DFT results

Formula, Space group, System, Theory, Remark, Highest zone-center phonon frequency [cm⁻¹]
TiGeO₄, P2₁/c, fixed SnGeO₄ cell, DFT-PBE, without LO-TO splitting, 679